DFT results

HSE06 predicts that NaB3S5 in Pna21 has a calculated minimum direct band gap of 3.78 eV. HSE06 predicts that LiCa3RuO6 in R-3c has a calculated minimum direct band gap of 2.85 eV. HSE06 gives Na3PtO4 in P2/c a calculated minimum direct band gap of 1.10 eV. r2SCAN gives hawleyite (CdS) (non-spin-polarized) a calculated minimum direct band gap of 1.54 eV. In the lab, CdS (zincblende, F-43m) shows a band gap of 2.4 eV (300 K, direct). HSE06 gives orthorhombic perovskite YScO3 a calculated minimum direct band gap of 6.33 eV and a calculated E_gap with SO coupling of 6.33 eV. Measurements on YScO3 (phase not stated) find a band gap of 5.8 eV (film, co-sputtered on Ge). HSE06 gives SiPN3 in Pmn21 a calculated minimum direct band gap of 5.43 eV. HSE06 gives Rb2CoPd2S4 in Fmmm a calculated minimum direct band gap of 2.17 eV, a density of 4.26 g/cm3 and a formation energy with respect to competing phases of 59 meV/atom. r²SCAN+rVV10 gives Sc2TeS2 in Immm a calculated minimum direct band gap of 1.53 eV. HSE06 predicts that Na2C2O4 in P21/c has a calculated minimum direct band gap of 5.18 eV. HSE06+D3 gives defect chalcopyrite ZnGa2Te4 a calculated minimum direct band gap of 2.02 eV, a calculated E_gap with SO coupling of 1.34 eV, a density of 5.88 g/cm3 and a formation energy with respect to competing phases of -19 meV/atom. Experiment gives it a band gap of 1.35 eV (defect chalcopyrite, 298 K, structure assignment uncertain) and a density of 5.67 g/cm³ (defect chalcopyrite, structure type marked uncertain). HSE06 gives RbTlO2 in R-3m a calculated minimum direct band gap of 2.17 eV. HSE06 predicts that MgTe6O13 in R-3 has a calculated minimum direct band gap of 4.37 eV. r²SCAN+U gives AcVO4 in P21/c a calculated minimum direct band gap of 4.19 eV. HSE06 predicts that Sr2CaTeO6 in P21/c has a calculated minimum direct band gap of 5.48 eV. HSE06 predicts that wurtzite AlN in P63mc has a calculated minimum direct band gap of 5.65 eV. As measured, it has a band gap of 6.2 eV (wurtzite, 298 K). HSE06 predicts that CaYAlO4 in I4mm has a calculated minimum direct band gap of 5.75 eV. HSE06 predicts that Cs3AsS4 in I-43m has a calculated minimum direct band gap of 3.48 eV and a calculated E_gap with SO coupling of 3.42 eV. HSE06 predicts that Sr2BN2F in Pnma has a calculated minimum direct band gap of 3.74 eV. HSE06 predicts that AgZn2InSe4 in I-42m has a calculated minimum direct band gap of 1.53 eV. HSE06 gives CsBeAsO4 in Pna21 a calculated minimum direct band gap of 6.16 eV. HSE06 gives MgInGaO4 in Imma a calculated minimum direct band gap of 3.68 eV. HSE06 predicts that MgPt3O6 in Cmmm has a calculated minimum direct band gap of 1.37 eV. HSE06 gives BeTe in F-43m a calculated minimum direct band gap of 4.49 eV. Experimentally, it has a smallest direct gap of 4.2 eV. HSE06 gives KLa2CuSe4 in Cmcm a calculated minimum direct band gap of 1.87 eV. HSE06 predicts that Mg2ZnWO6 in R3 has a calculated minimum direct band gap of 4.73 eV, a density of 6.14 g/cm3 and a formation energy with respect to competing phases of 38 meV/atom. HSE06 predicts that Na2HfSi2O7 in P-1 has a calculated minimum direct band gap of 6.48 eV. HSE06 gives Li2CaSiSe4 in I-42m a calculated minimum direct band gap of 2.74 eV. HSE06 predicts that GaGe2Sb in I-42d has a calculated minimum direct band gap of 0.41 eV and a calculated E_gap with SO coupling of 0.27 eV. HSE06 predicts that ZrSb12O20 in I23 has a calculated minimum direct band gap of 3.61 eV. HSE06 gives Sr2PdO3 in Immm a calculated minimum direct band gap of 2.31 eV and a calculated E_gap with SO coupling of 2.04 eV. HSE06 gives Sr3Al2P4 in C2/c a calculated minimum direct band gap of 1.97 eV. r2SCAN predicts that Na6CoBr8 in Fm-3m has a calculated minimum direct band gap of 1.89 eV.